First-principles data

[r2SCANh] HfGeO4 (#88): E_form = -2.85 eV atom⁻¹
[r2SCAN+rVV10] MgBeTe2 (I-42d): mass per unit volume = 4.35 g/cm³, ΔE vs. competing phases = 37 meV atom⁻¹, energy of cohesion = 3.37 eV atom⁻¹
[r²SCAN] VMn (#221): incompressibility = 91 GPa
[r²SCAN] Ti4MoCo(130) surface (#65): work function Φ = 3.31 eV